First-principles data

rVV10 gives the niobium selenide Nb5Se2 (I4/mmm, No. 139) a volume of 19.6 Å³ per atom.
PET-MAD-S 1.6 (machine-learned potential) predicts that In5BAlP7 (R3m) has a bulk modulus of 73 GPa.
SevenNet-0 (machine-learned potential) gives intermetallic FeCoIn (I4mm, No. 107) (remark: doubtful: it relaxed to a cell whose proportions differ from the given one's by over 8%) a lowest optical phonon at the zone centre (negative if imaginary) of 115.6 cm⁻¹.
PET-OMAD-S (machine-learned potential) predicts that Tl6WO12 (R-3) has a volume of 13.6 Å³ per atom.
HSE06+D3 predicts that C7H5P (Pc, No. 7) (+1% uniaxial strain along [010]) (remark: doubtful: the cell may not be fully relaxed) has a computed band gap of 3.78 eV.
MACE-MPA-0+D3(BJ) (machine-learned potential) predicts that Sr2TeSeV4O16 (C2/m, No. 12) (+1% uniaxial strain along [100]) has an energy relative to the unstrained cell of 0.231 meV/atom and a uniaxial stress, positive in tension of 0.483 GPa.
HSE06 gives the gallium indium aluminum nitride GaIn3AlN5 (R3m, No. 160) a mean electron effective mass of 0.13 electron masses.
HISS+SOC predicts that the bismuth indium telluride BiInTe3 (R3m, No. 160) has a computed smallest direct gap of 0.371 eV and a hole mass (harmonic mean over directions) of 0.148 m_e.